Computed values

Na6H2ClF3 [Cm] was studied in HSEsol, where its computed bandgap equals 4.66 eV.
Within DFT (r2SCAN), ScPdGa [Pnma] is found to have an electronic density of states near the Fermi level (within about 0.4 eV) of 0.480 states/eV per atom.
Within MACE-MPA-0 (machine-learned potential), a neutral Y vacancy in YNiGa [Pnma] (24-atom cell, from the pure elements) is found to have a formation energy E_f of 3.05 eV.
Within DFT (r2SCAN), a (11-20)-oriented NiCu3 surface [R-3m] (t_film = 5.0 Å) (remark: doubtful) is found to have a surface energy γ of 2.03 J m⁻².
Within WC, a (110)-oriented CsK4H5 surface [C2/m] (t_film = 11.5 Å) is found to have an EA of 0.37 eV.
Within hybrid DFT (HSE06), Se substituting for S in RhBiS2 [R-3m] (1 in 14) is found to have an electronic density of states near the Fermi level (within about 0.4 eV) of 0.124 states/eV per atom.
Within hybrid DFT (HSE06), NbV4W5 [P4/mmm] is found to have an electronic density of states near the Fermi level (within about 0.2 eV) of 0.671 states/eV per atom.
Mn3Fe [I4/mmm] was studied in DFT-PBEsol (remark: doubtful), where its electronic density of states near the Fermi level (within about 0.2 eV) equals 1.225 states/eV per atom, its spin polarization near the Fermi level equals -17.42 % and its largest on-site spin moment equals 1.349 μ_B.